| Formula | Space group | System | Functional | Remark | Mean distance from Zr to its 6 nearest neighbours [Å] | Mean distance from Hf to its 6 nearest neighbours [Å] |
|---|---|---|---|---|---|---|
| Hf2Zr2CN3 | C2/m | 2 + 2 superlattice | r2SCAN | doubtful: the cells may differ in a second way, such as a distortion that only some of them made, so their differences needn't come from the stated change | 2.305 | 2.278 |